DFT results

| compound | space group | system | theory | remark | result |
|---|---|---|---|---|---|
| gas-phase silylation reaction IrCl(CO)3 + SiH4 → Ir(SiH3)(CO)3 + HCl | - | - | ωB97M-V//ωB97X-D3(BJ) | not checked against measurements | singlet TS enthalpy at 298 K with respect to the isolated reactants (step 2 of 2) 64.4 kJ mol⁻¹ |
| W(110) with adsorbed WO2 | - | - | r2SCAN+rVV10//rev-vdW-DF2 | the same calculation in rev-vdW-DF2 missed its lab check on binding energies | harmonic ΔG_ads at 200 °C, 10 Pa -5.51 eV; harmonic ΔG_ads at 300 °C, 10 Pa -5.22 eV; harmonic ΔG_ads at 400 °C, 10 Pa -4.94 eV |
| CN adsorbate layer on the Si termination of ZrSi2(021) (axis convention c < a < b) | - | supercell area of 0.92 nm² | r2SCAN+rVV10//rev-vdW-DF2 | not checked against measurements; the surface itself rearranges; may be far too high, as forms that rebuild the surface were set aside | adlayer formation energy per adsorbate at 15.3 nm⁻², from CH4(g), NH3(g) and H2(g) 2.64 eV |
| Ru_4 on the (101) face of α-cristobalite SiO2, single silanol number 4.9 OH/nm² | - | putative global minimum, unreacted with the surface | PBEsol | the same calculation in r2SCAN+rVV10 missed its lab check; may include a change of the surface itself; rests on an intact structure that is metastable against reacting with the surface | per-atom dissociation energy of the supported cluster into isolated adatoms 2.78 eV; dissociation energy for loss of one atom as an isolated adatom 4.48 eV |
| amorphous Ga2O3 (a-Ga2O3) | - | Ga atom (bonded to 5 O; to 4 O without the defect; 3.32 Å from the defect) at an O vacancy (charge 0; the missing O was bonded to 3 Ga; nearest metals Ga at 1.5 Å, Ga at 1.6 Å, Ga at 2.5 Å, Ga at 3.3 Å and Ga at 3.3 Å) | HSE06 on r2SCAN geometries | such values missed their lab check; a learned potential made the glass | quadrupole interaction constant C_Q of the ⁷¹Ga nucleus -15.9 MHz |
| hcp Ru(10-10)/3.5 O atoms per nm²/hcp Ru(10-10) junction | - | lower layer first, close-packed rows parallel | PBEsol + Landauer transport | the same calculation in r2SCAN missed its lab check on sharp joins of pure metals; an idealized interface | Sharvin-corrected specific resistance 0.355 fΩ m²; average probability of electron reflection 33.3 %; Landauer–Büttiker conductance per unit area 0.9393 ×10¹⁵ S/m² |
| BHF2(ads) → BHF(ads) + F(ads) on the Mo(111) surface | - | - | optB88-vdW//rev-vdW-DF2 | the same calculation in rev-vdW-DF2 missed its lab check | barrier height from the adsorbed reactant to the transition state 0.36 eV; Ea,app (from the gas-phase reactant) -0.83 eV |
| aqueous oxidation of the Si-As bond of Si(OH)3-AsH2 (a cluster model of arsenic-doped silicon) by H2O2 | - | stepwise oxidation mechanism, 3 additional explicit waters, etchant concentration 1 mol/L | ωB97M-V/C-PCM//B3LYP-D4 | this method missed its lab check | Δ‡G at 25 °C (greatest increase from the reactants or any preceding local minimum) 91.6 kJ mol⁻¹; per-bond log10 TST rate (rate in s⁻¹) for 1 M etchant at T = 25 °C -3.3 |
| the gas-phase dissociative ionization e⁻ + WO2H(OiPr) → WO2H + OiPr⁺ (rearranged) + 2 e⁻ | - | - | r2SCAN-D4//ωB97X-D3(BJ) | not checked against measurements | thermochemical reaction threshold ΔE(0 K) 10.74 eV |
| amorphous Al2O3 with 7.2 OH/nm² | - | Mo(CO)6 adsorbed on a full inhibitor layer of 1-octanethiol (bound by OctSH + OH* → C8H17S* + H2O; 4.5 per nm²), surface cell area 1.11 nm² | HSE06-D3(BJ)//r2SCAN+rVV10 | not checked against measurements; one patch of a glass that a learned potential made; the slab has a lower form | molecular adsorption energy (negative if bound) -0.44 eV |
| I⁻ formation from gaseous IrI2 by electron-induced ion-pair dissociation, leaving IrI⁺ | - | - | B2GP-PLYP-D3(BJ)//ωB97X-D3(BJ) | not checked against measurements | thermochemical reaction threshold ΔE(0 K) 8.40 eV |
| Os (osmium) | P6_3/mmc | - | RPBE | not checked against measurements | square of the intraband plasma energy along the a axis 60.2 eV²; square of the intraband plasma energy along the c axis 83.8 eV² |
| shorted capacitor of wurtzite Al0.67Sc0.33N (0001) on Ti-ended TiN(111) and under Al(111) | - | 8 cation planes thick, ordered alloy with zigzag chains of the rarer cation, rock-salt TiN and fcc Al strained to fit the film, abrupt single-domain model, polarized toward the top interface, planes counted from the interface that the polarization points away from | r2SCAN+rVV10 | not checked against measurements; the bottom electrode is strained by up to 5.6% | cation–anion polar displacement along the film normal in cation plane 7 0.51 Å; cation–anion polar displacement along the film normal in cation plane 8 0.56 Å |
| TiF2(OH)⁺ → OH⁺ + TiF2 (gas phase) | - | - | ωB97M-V//ωB97X-D3(BJ) | not checked against measurements | dissociation energy at 0 K 9.38 eV |
| ZnInGaO4 (IGZO) | R3m | Ti atom occupying an In lattice site | r2SCAN | - | unpaired electron count at charge +1 0.0; unpaired electron count at charge 0 1 |
| the aqueous cleavage of the Si-H bond of Si(SiH3)3-H (a cluster model of silicon) by water (helped by HF) | - | 3 further explicit waters, etchant at 1 mol/L, associative path | ωB97M-V/SMD//B3LYP-D4 | this method missed its lab check | gas-phase electronic contribution to ΔG‡ at 25 °C 175.6 kJ mol⁻¹; continuum solvation contribution to the Gibbs energy of activation at 25 °C -83.4 kJ mol⁻¹; contribution of the zero-point energy change to the free energy of activation at 25 °C -6.6 kJ mol⁻¹; thermal contribution to the activation enthalpy (excluding zero-point energy) at 25 °C -2.5 kJ mol⁻¹; −TΔ‡S (25 °C) 57.8 kJ mol⁻¹ |
| unsupported (001) nanosheet comprising 6 cationic layers of m-Hf0.5Zr0.5O2 (P21/c) | - | ordered in alternate Hf and Zr planes, both in-plane lattice constants strained by +3%, zero adsorbate coverage | one-shot HSE06 on r2SCAN+rVV10 orbitals and geometries | not checked against measurements; the k-mesh can miss a band edge | average ionization potential of the two surfaces 7.88 eV; electron affinity E_vac − EC (avg. of both sides) 2.58 eV; calculated bandgap energy (counting any surface states) 5.29 eV |
| Si (Fd-3m) substitutionally doped with 1.5×10²¹ cm⁻³ Ga (3.12 at.%) | - | periodic neutral impurities, r2SCAN lattice of the undoped host, spin-orbit coupling neglected | HSE06 on r2SCAN geometries | this method missed its lab check | optical m* (undoped host, RBA, same hole density p) 0.394 m0; unscreened Drude plasma frequency of the pure host with equivalent rigid-band hole doping 2.33 eV |
| O⁻ formation from gaseous IrOCl4 by electron-induced ion-pair dissociation, leaving IrCl4⁺ | - | - | ωB97M-V//ωB97X-D3(BJ) | not checked against measurements | thermochemical reaction threshold ΔE(0 K) 10.83 eV |
| ZrO2, tetragonal, S.G. P42/nmc, cation sites 3.12% Ga and 3.12% Nb | - | fully relaxed Zr30GaNbO64 supercell, one special quasi-random structure | r2SCAN+rVV10 | not checked against measurements | shortest pseudocubic lattice parameter 5.072 Å; middle pseudocubic lattice parameter 5.075 Å; longest pseudocubic lattice constant 5.206 Å |
| Si(CH3)2(N(C(CH3)(NCH3))(CH3))–Ir(111) adsorption system | - | - | rev-vdW-DF2 | this method missed its lab check | formation energy relative to CH4(g), NH3(g), SiH4(g) and H2(g) 1.62 eV |
| hydroxylated monoclinic HfO2(-111) surface (2.3 terminal OH/nm², 2.3 bridging OH/nm²) | - | surface O atom (bonded to 2 Hf, and to Hf of the adsorbate; 0.7 Å below the adsorbate-free surface's top heavy atom) beside the adsorbed product of the step (O)2Hf(NEtMe)2* + H2O → (O)2Hf(NEtMe)(OH)* + HNEtMe (earlier: Hf(NEtMe)4 binds at O-H and loses NEtMe as HNEtMe, then the grafted group loses NEtMe as HNEtMe to another O-H), adsorbate coverage of 0.76 per nm² | HSE06 ΔSCF on r2SCAN+rVV10 geometries | its lab check passed, but had no case like this; the product may have lower forms | O 1s core-level binding energy (CLBE, from the surface's pre-adsorption vacuum level, aligned to one measured peak) 535.14 eV; O 1s core-level shift with respect to the substrate line -0.05 eV |
| an isolated pair of neutral Br and Y atoms | - | lowest electronic state found, head-on collision, by centre-of-mass energy | scalar-relativistic MP2 | not checked against measurements | apsis of the collision at 3000 eV 0.4459 Å |
| elementary step Ta(NH3)F5* → Ta(NH3)F4* + F* on the N-terminated (10-11) surface of ε-phase TaN | - | - | rev-vdW-DF2 | this method puts whole depositions too far uphill | energy of reaction with all species adsorbed separately -0.97 eV |